When a manganese atom occupying a gallium lattice site in monoclinic IGZO (space group P2/m, monoclinic) (Ga and Zn ordered in rows, charge +1, spin 3/2, about Cs symmetry, nucleus: In with 6 O at 2.15 to 2.33 Å, 3.65 Å from the atom with the most spin) is calculated with DD-PBE0 on HSE06 geometries (remark: the isotropic part lacks core polarization), the isotropic ¹¹⁵In hyperfine coupling a is 7.21 MHz and the axial ¹¹⁵In hyperfine coupling b (A∥ = a + 2b) is 0.97 MHz. When the etch step (*O)SiF3 + MeOH(g) → *OH + SiF3(OCH3)(g) (MeOH breaking the last Si-O back bond; once the site has reacted with 2 HF) on α-cristobalite SiO₂(101) at a single-silanol coverage of 4.9 groups/nm² (cell area 1.63 nm²) is calculated with HSE06-D3(BJ)//r²SCAN+rVV10 (remark: not checked against measurements), the adsorption energy before reaction (negative if bound) is -0.74 eV, the reaction energy (from the separated reactants to the separated products) is 0.28 eV, the reaction energy (from the separated reactants to the separated products, at the best site found) is 0.19 eV, the reaction energy (from the separated reactants to the adsorbed products, before desorption) is -0.35 eV and the desorption energy of the gaseous product is 0.63 eV. We ran HSE06 on r²SCAN geometries on a Zn atom (bonded to 4 O; 2.60 Å from the defect) at interstitial H (charge +1; as a hydroxyl; nearest metals Zn at 2.5 Å, In at 2.6 Å, Zn at 2.6 Å, Zn at 2.6 Å and Zn at 2.6 Å) in non-crystalline In-Zn oxide of metal composition In:Zn = 1:3 (remark: such values missed their lab check; a learned potential made the glass) and found that its quadrupole coupling C_Q of ⁶⁷Zn is 24.3 MHz. We ran TASK on r²SCAN geometries on ZnO (P63mc) with Mo on 2.78% of the Zn sites (1.2×10²¹ cm⁻³) (periodic array of neutral dopants, at the undoped r2SCAN lattice, site symmetry 3m, no spin-orbit coupling) (remark: not checked against measurements; the mass is rough, as the band is strongly mixed; dopant states pin the Fermi level, so the carrier count is an estimate) and found that its band velocity relative to the undoped band's (corrected for the array's band folding, conduction band, at the level that 2 electrons per dopant would reach) is 0.87. We ran transition-state theory on r²SCAN+rVV10 on the reaction ZnEt* → Zn* + Et* (further dissociation; following ZnEt2 → ZnEt* + Et*; the grafted Zn is bonded to three Mo of the surface) on bare Mo(110) (1.12 nm² cell) (remark: not checked against measurements) and found that its log10 of the rate constant of crossing the barrier in s⁻¹ (100 °C) is 9.5, its log10 of the rate constant of crossing the barrier in s⁻¹ (200 °C) is 10.0, its log10 of the rate constant of crossing the barrier in s⁻¹ (300 °C) is 10.4 and its log10 of the rate constant of crossing the barrier in s⁻¹ (400 °C) is 10.7. We ran rev-vdW-DF2 on BC adsorbed on Ir(211) and found that its shortest bond from adsorbate B to surface Ir is 2.04 Å, its shortest bond from adsorbate C to surface Ir is 1.97 Å and its B-C bond length within the adsorbate is 1.52 Å. We ran PBE0-D3(BJ) on gaseous SiMe3Br and found that its dipole moment is 2.41 D, its HOMO energy is -7.91 eV, its calculated HOMO-LUMO gap is 7.57 eV, its zero-point energy is 294.1 kJ/mol, its standard entropy at 298 K is 373 J/(mol K) and its harmonic wavenumber of the strongest infrared band is 865 cm-1. We ran ωB97M-V/C-PCM//B3LYP-D4 on aqueous Nb-O scission with the HF/H₃O⁺ pair as the etchant (NbO(OH)₂-ONbO(OH)₂ cluster for Nb₂O₅) (3 further explicit waters, etchant at 1 mol/L, its parts already together, a second alternative to the lowest path found, a path on which the metal first binds the new group) (remark: this method missed its lab check; rough, as a constrained structure stands in for a saddle; the metal has fewer neighbors than in many solids, so may react far more easily than its film; the metal may hold too few waters; ωB97M-V's barriers on metals are below measured ones; forms with a further bridge, which can be much lower, were left out) and found that its Gibbs energy barrier at 25 °C (largest rise from the reactants or any minimum reached first) is 72.9 kJ/mol. When C interstitial within a freestanding 1T-PtSe₂ monolayer is calculated with rev-vdW-DF2 (remark: the same atoms are lower as another defect; not checked against measurements), the binding energy of the free neutral atom to the sheet (positive if bound) is 4.10 eV. We ran ωB97M-V//r²SCAN+rVV10 on atomic Cl adsorbed on fluorinated monoclinic ZrO2(-111), with 18.0 F per nm² (coverage 0.75 per nm²) (remark: not checked against measurements; the surface is metastable, as it has a lower form) and found that its adsorption energy (negative if bound) is -0.28 eV and its adsorption energy (against half a free Cl2 molecule) is 0.97 eV. We ran r²SCAN-D4//ωB97X-D3(BJ) on electron-impact dissociative attachment of SnCl(OH)₃ gas forming Sn(OH)₃ and Cl⁻ (remark: not checked against measurements) and found that its thermochemical threshold energy at 0 K is 0.07 eV. When an O atom (bonded to 2 In and 2 Zn; 2.77 Å from the defect) at interstitial H (charge -1; as H on metal; nearest metals In at 1.8 Å, Zn at 2.3 Å, In at 2.8 Å, Zn at 3.0 Å and Zn at 3.1 Å) in amorphous In-Ga-Zn-O (In:Ga:Zn = 4:2:3) is calculated with r2SCAN meta-GGA (remark: not checked against measurements; a learned potential made the glass; usually not the lowest form at this charge; without the cell's charged background, about 0.2 eV higher per unit of positive charge; with the core hole its sign may differ), the initial-state O 1s binding-energy shift (relative to its element's mean in the defect-free film) is -0.74 eV and the initial-state O 1s binding-energy shift (relative to the same atom without the defect) is -0.40 eV. We ran ωB97M-V//ωB97X-D3(BJ) on the gas-phase dissociative ionization e⁻ + Ru(allyl)Cl(CO)3 → RuCl(CO)3⁺ + allyl + 2 e⁻ (remark: not checked against measurements) and found that its thermochemical threshold energy at 0 K is 10.62 eV. When Mo(cyclo[CCHCHCHCHCH])(C6H6) adsorbed on Si-terminated Mo3Si(110) is calculated with rev-vdW-DF2, the shortest bond from adsorbate Mo to surface Si is 2.61 Å, the shortest bond from adsorbate Mo to surface Mo is 2.69 Å, the shortest bond from adsorbate C to surface Mo is 2.34 Å, the longest Mo-C bond length within the adsorbate is 2.36 Å and the longest C-C bond length within the adsorbate is 1.43 Å. We ran HSE06 on r²SCAN+rVV10 geometries on antipolar orthorhombic Pbca ZrO₂ with a cerium cation fraction of 6.25% (epitaxially strained to the (111) plane of the polar phase at -2% biaxial strain, in its own lowest-energy orientation, single Zr₃₀Ce₂O₆₄ SQS) (remark: not checked against measurements) and found that its calculated band gap (counting any defect levels) is 4.25 eV. When the reaction Al-N + H2O → Al-OH + H-N of one molecule with one Al-N bond in glassy Al₃O₃N (attack at Al bearing 3 O and 1 N, at one 1.87 Å bond selected for a low-energy TS, leaving N attached to 4 Al with its other bonds at 87°, 116° and 129° to this one) is calculated with transition-state theory on r²SCAN+rVV10 (remark: not checked against measurements; a learned potential made the glass; other bonds change too; the search is unsure in glasses with a metal; rough, as the saddle's unstable mode wasn't resolved; the attacked bond doesn't fully break; no tunnelling or back reaction), the log10 of the rate per bond in s⁻¹ (in equilibrium with the gas at 1 bar, 400 °C) is 2.2 and the log10 of the rate per bond in s⁻¹ (in equilibrium with the gas at 1 bar, 900 °C) is 3.3.